Q: What does AM05 give for neutral boron in an interstitial position in HfScN2 in P63/mmc, No. 194 (32-atom cell)?
A: The near-Fermi-level density of states (DOS, window half-width ≈ 0.4 eV) is 0.237 states/eV per atom.

Task: estimate the r²SCAN-L result for neutral antisite magnesium on the copper sublattice (site 3 of 3) in Cu3IrMg4 in P4/mmm, No. 123 (32-atom cell).
Answer: near-Fermi-level density of states (DOS, window half-width ≈ 0.4 eV) 0.379 states/eV per atom

Task: estimate the DFT-LDA result for a neutral gallium vacancy defect (site 1 of 2) in Al2Ga2SrBa in P4mm, No. 99 (24-atom cell).
Answer: near-Fermi-level density of states (DOS, window half-width ≈ 0.4 eV) 0.505 states/eV per atom

Task: estimate the r²SCAN+rVV10 result for ordered Ba0.5Sr0.5Cd2 in F-43m, No. 216.
Answer: near-Fermi-level density of states (DOS, window half-width ≈ 0.4 eV) 0.664 states/eV per atom

Task: estimate the DFT-LDA result for neutral antisite titanium on the tellurium sublattice (site 2 of 7) in TiZr3SeTe7 in P3m1, No. 156 (36-atom cell).
Answer: near-Fermi-level density of states (DOS, window half-width ≈ 0.4 eV) 0.663 states/eV per atom

Q: What does r2SCAN meta-GGA give for cobalt on the platinum site in L12 Pt3Cr (1 in 24) (remark: doubtful: the cells may be in different spin or electronic states, so their differences needn't come from the stated change)?
A: The near-Fermi-level density of states (DOS, window half-width ≈ 0.4 eV) is 1.016 states/eV per atom, the spin polarization around the Fermi energy is 52.34 % and the total magnetic moment per cell is 26.64 Bohr magnetons.

Task: estimate the N12 result for Ag substituting for Au in TiAu2 in I4/mmm (1 in 18).
Answer: near-Fermi-level density of states (DOS, window half-width ≈ 0.4 eV) 0.862 states/eV per atom, spin polarization around the Fermi energy 7.74 %, total magnetic moment per cell 1.622 Bohr magnetons and maximum local spin moment 0.153 Bohr magnetons

Task: estimate the AM05 result for Nb3Ta4 in R-3m, No. 166.
Answer: near-Fermi-level density of states (DOS, window half-width ≈ 0.4 eV) 1.363 states/eV per atom

Q: What does PBEsol+D3(BJ) give for aluminum on the tin site in ordered Sn0.5Si0.5C in R3m, No. 160 (1 in 7)?
A: The near-Fermi-level density of states (DOS, window half-width ≈ 0.4 eV) is 0.120 states/eV per atom.

Q: What does r²SCAN+SOC give for Pb substituting for In in Pd4In3 in R-3 (1 in 12)?
A: The near-Fermi-level density of states (DOS, window half-width ≈ 0.4 eV) is 0.334 states/eV per atom.

Task: estimate the DFT (PBEsol) result for gold on the zinc site in GaZnY in P63mc, No. 186 (1 in 8).
Answer: near-Fermi-level density of states (DOS, window half-width ≈ 0.4 eV) 0.340 states/eV per atom

Task: estimate the mBEEF result for titanium on the tantalum site in IrTa3 in Pm-3n, No. 223 (1 in 24).
Answer: near-Fermi-level density of states (DOS, window half-width ≈ 0.4 eV) 0.518 states/eV per atom

Task: estimate the GAM result for Cd substituting for Cu in Ba2CuZn in P63/mmc (1 in 8).
Answer: near-Fermi-level density of states (DOS, window half-width ≈ 0.4 eV) 0.928 states/eV per atom

Task: estimate the r²SCAN-L result for gallium on the boron site in hafnium dodecaboride (HfB12) in Fm-3m, No. 225 (8.33% Ga).
Answer: near-Fermi-level density of states (DOS, window half-width ≈ 0.4 eV) 0.121 states/eV per atom

Q: What does vdW-DF give for a neutral cobalt vacancy defect in CoTaSi in Pnma, No. 62 (24-atom cell)?
A: The near-Fermi-level density of states (DOS, window half-width ≈ 0.4 eV) is 0.534 states/eV per atom.

Q: What does WC give for TiSi in Cmmm?
A: The near-Fermi-level density of states (DOS, window half-width ≈ 0.4 eV) is 0.611 states/eV per atom.

Task: estimate the DFT (PBEsol) result for AlGe27C4 in Cm, No. 8.
Answer: near-Fermi-level density of states (DOS, window half-width ≈ 0.4 eV) 0.144 states/eV per atom

Q: What does OFR2 give for a neutral Se vacancy (site 1 of 3) in HfZrSe3Te in P-3m1 (36-atom cell)?
A: The near-Fermi-level density of states (DOS, window half-width ≈ 0.4 eV) is 0.362 states/eV per atom.

Task: estimate the DFT-LDA result for LiCdTi2Al2Ga2 in Fmm2.
Answer: near-Fermi-level density of states (DOS, window half-width ≈ 0.4 eV) 0.394 states/eV per atom

Task: estimate the HSE06 hybrid DFT result for iron on the cobalt site in Ni4Pd3Co in C2/m, No. 12 (1 in 4) (remark: doubtful: the cells may be in different spin or electronic states, so their differences needn't come from the stated change).
Answer: near-Fermi-level density of states (DOS, window half-width ≈ 0.4 eV) 0.311 states/eV per atom, spin polarization around the Fermi energy -31.77 % and total magnetic moment per cell 28.17 Bohr magnetons

Q: What does SOGGA give for chromium on the molybdenum site in MoNb2Si2 in P4/mbm, No. 127 (1 in 6)?
A: The near-Fermi-level density of states (DOS, window half-width ≈ 0.4 eV) is 0.639 states/eV per atom, the spin polarization around the Fermi energy is 1.38 % and the maximum local spin moment is 1.423 Bohr magnetons.

Q: What does AM05 give for a neutral aluminum vacancy defect in Al3NiSr3Ge2 in P31m, No. 157 (27-atom cell)?
A: The near-Fermi-level density of states (DOS, window half-width ≈ 0.4 eV) is 0.503 states/eV per atom.

Q: What does r²SCAN+SOC give for gallium on the aluminum site in AlPt2Sc3 in C2/m, No. 12 (1 in 6)?
A: The near-Fermi-level density of states (DOS, window half-width ≈ 0.4 eV) is 0.559 states/eV per atom.

Q: What does GAM give for neutral antisite molybdenum on the magnesium sublattice in MoZr2Mg in P4/mmm, No. 123 (32-atom cell)?
A: The near-Fermi-level density of states (DOS, window half-width ≈ 0.4 eV) is 1.037 states/eV per atom.